| crystal | symmetry | case | measured | method | result |
|---|---|---|---|---|---|
| tin oxide (SnO2) | I4/m | - | SnO2 (P42/mnm): band gap 3.6 eV (n-type) | HSE06 hybrid DFT | computed bandgap 3.72 eV |
| Pb3ZnSe4 | I-42m | - | - | DFT (PBEsol) | formation energy per atom -0.33 eV per atom |
| intermetallic BaCaMg | P4/nmm | - | - | r2SCAN meta-GGA | mass per unit volume 2.635 g/cc; average nearest-neighbour interatomic distance 3.555 angstrom; lattice parameter along the a axis 4.202 angstrom; c 14.39 angstrom; average distance from the Mg site to its 12 nearest neighbors 3.810 angstrom |
| SnGeO4 | I-4m2 | -1% biaxial strain in the (001) plane | - | rigid-ion Morse (force field) | E_strained − E_unstrained 2.620 meV/atom; mean in-plane stress (negative in compression) -3.613 GPa |